Simulation summary

We ran Boltzmann equation in r2SCAN, with S's mass set to 139 on hexagonal vanadium(II) sulfide (VS) [P6<sub>3</sub>/mmc] (temperature: 300, mass of: S, mass: 139.0) (remark: without scattering by spins) and found that its lattice thermal conductivity along b at 300 K by the Boltzmann equation in r2SCAN, with one element's mass changed is 15.59 W/(m K) and its lattice thermal conductivity along c at 300 K by the Boltzmann equation in r2SCAN, with one element's mass changed is 23.82 W/(m K).